DFT results

According to rev-vdW-DF2, the band of the O-H stretch of OH bonded to Si (2 modes per cell) at the reacting site before the step O-SiMe3* + [AlMe2(OiPr)]2 → O-Al2Me3(OiPr)2* + SiMe4 (earlier: SiMe3(NMe2) binds at O-H and loses NMe2 as HNMe2) on (101) surface of α-cristobalite SiO2 with 4.9 Q³ silanols/nm² (1.6 nm² cell) (remark: such values missed their lab check in r2SCAN+rVV10) has an intensity-weighted band centre (harmonic) of 3643 cm-1. According to harmonic transition-state theory on rev-vdW-DF2, the reaction Ru(CH2CHCHCH2)(PhEt)* → Ru(cyclo[C(CH2CH2)CHCHCHCHCH])(CH2CHCHCH2)* + H* on Ru(10-15) precovered with 11.8 H per nm² (1.69 nm² cell, PhEt: ethylbenzene) (remark: this method missed its lab check on clean surfaces' barriers; may be too fast, as any rise to the separated fragments isn't counted) has a log10 of the reactive sticking probability at 300 °C, assuming no blocking by the layer of 0.0. According to DD-PBE0 on HSE06 geometries, a Ta–Sr defect pair (TaHf–SrHf) in baddeleyite-type HfO2 (charge 0, spin 1/2, about C1 symmetry, nucleus: O with 1 O at 2.08 Å and 4 Hf at 2.19 to 2.46 Å, 2.08 Å from the atom with the most spin) has a ¹⁷O isotropic hyperfine coupling constant of -78.0 MHz, an anisotropic ¹⁷O hyperfine coupling constant b (A∥ = a + 2b) of -68.8 MHz, a C_Q(¹⁷O) of -6.36 MHz and an integrated spin magnetization in the atom's Voronoi volume of 0.420 electrons.